{"formula": "zinc blende GaN with Zn on 8.33% of the cation sites and Ge on 8.33% of the cation sites", "case": "stress-free, one quasi-random Ga40Zn4Ge4N48 cell", "xc": "DFT (LDA)", "remark": "not checked against measurements", "energy relative to the wurtzite phase [meV per formula unit]": -10.0}
{"formula": "rock-salt AlN co-doped with 4.17 at.% Li and 4.17 at.% Ta (cation basis)", "case": "stress-free, one quasi-random Al44Li2Ta2N48 cell", "xc": "r²SCAN+rVV10", "remark": "this method missed its lab check", "energy relative to the wurtzite phase [meV per formula unit]": 239.8}